DFT-PBE predicts that cubic niobium nitride has a density of states within about 0.4 eV of the Fermi energy of 0.467 states/eV per atom. DFT-PBEsol gives a neutral Al antisite on the vanadium site in AlV (P-6m2, #187) (36-atom host supercell) a density of states within about 0.4 eV of the Fermi energy of 0.794 states/eV per atom. DFT-PBEsol predicts that Ta$_2$CaPbO$_6$ (I-42m, #121) has a density of states within about 0.4 eV of the Fermi energy of 0.341 states/eV per atom. DFT-PBEsol predicts that ZnNi$_4$La (P-6m2, #187) (remark: doubtful) has a density of states within about 0.4 eV of the Fermi energy of 0.776 states/eV per atom. DFT-PBEsol predicts that a neutral Ge antisite on the Si site (next to 1 Ge, 4 Si and 5 W) in ordered WGe$_{0.5}$Si$_{1.5}$ (P2/m, #10) (24-atom host supercell) has a density of states within about 0.4 eV of the Fermi energy of 0.167 states/eV per atom. DFT-PBEsol predicts that a neutral Zr antisite on the Hf site in TiZrHfN$_3$ (Imm2, #44) (30-atom host supercell) has a density of states within about 0.4 eV of the Fermi energy of 0.387 states/eV per atom. RPBE+D3 gives Ag$_2$BaAs$_2$ (I4/mmm, #139) a density of states within about 0.4 eV of the Fermi energy of 0.344 states/eV per atom. DFT-PBEsol gives delta′-dititanium nitride (I4$_1$/amd, #141) a density of states within about 0.4 eV of the Fermi energy of 0.470 states/eV per atom. DFT (LDA) predicts that a neutral La interstitial in La2NiSi3 (P-6m2) (24-atom cell) has a density of states within about 0.4 eV of the Fermi energy of 0.601 states/eV per atom. DFT-PBE predicts that a Pt-on-Ni substitution in L10 CuNi (dopant: Pt, 25%) (remark: doubtful: the average over energy may be far from the value at the Fermi level itself, and can even change the other way) has a density of states within about 0.4 eV of the Fermi energy of 1.039 states/eV per atom. DFT-PBE gives Zn$_2$PdAg (P2/m, #10) a density of states within about 0.4 eV of the Fermi energy of 0.283 states/eV per atom. LAK predicts that Cd$_3$S$_2$Se (P-3m1, #164) has a density of states within about 0.4 eV of the Fermi energy of 0.041 states/eV per atom. DFT-r2SCAN predicts that NaBaLi$_4$Si$_2$ (Pmm2, #25) (remark: doubtful) has a density of states within about 0.4 eV of the Fermi energy of 0.413 states/eV per atom. GFN1-xTB (tight binding) predicts that a P-on-Si substitution in Ge$_2$SiC (R3m, #160) (1 in every 7 substituted) has a density of states within about 0.4 eV of the Fermi energy of 0.152 states/eV per atom. DFT-PBEsol gives neutral H in an interstitial position in sodium iron arsenide (P4/nmm, #129) (24-atom host supercell) a density of states within about 0.4 eV of the Fermi energy of 0.531 states/eV per atom. DFT-PBE gives a Ti-on-Zr substitution in ordered Hf$_{0.75}$Zr$_{0.25}$N (Pm-3m, #221) (1 in every 4 substituted) a density of states within about 0.4 eV of the Fermi energy of 0.317 states/eV per atom. DFT (LDA) predicts that TaWS$_4$ (P-3m1, #164) has a density of states within about 0.4 eV of the Fermi energy of 0.323 states/eV per atom. DFT-PBEsol gives NaBa3N (P63/mmc) a density of states within about 0.4 eV of the Fermi energy of 0.780 states/eV per atom. DFT-PBE gives Al$_2$GaNAs$_2$ (Imm2, #44) a density of states within about 0.4 eV of the Fermi energy of 0.041 states/eV per atom. vdW-DF-C09 predicts that MoTaSe$_4$ (P-6m2, #187) has a density of states within about 0.4 eV of the Fermi energy of 0.365 states/eV per atom. DFT-PBE gives AlIn$_5$N$_2$Sb$_4$ (Pm, #6) a density of states within about 0.4 eV of the Fermi energy of 0.194 states/eV per atom. rVV10 predicts that a neutral vacant Ru site in Al$_4$CuRu (R-3m, #166) (24-atom host supercell) has a density of states within about 0.4 eV of the Fermi energy of 0.394 states/eV per atom. r2SCAN+D3(BJ)-ATM gives a Sc-on-Ta substitution in W$_2$TaSi$_6$ (C2/m, #12) (1 in every 5 substituted) a density of states within about 0.4 eV of the Fermi energy of 0.198 states/eV per atom. DFT-PBE gives Ga substituting for Si in C54 TiSi2 (Fddd) (4.17% Ga) a density of states within about 0.4 eV of the Fermi energy of 0.393 states/eV per atom.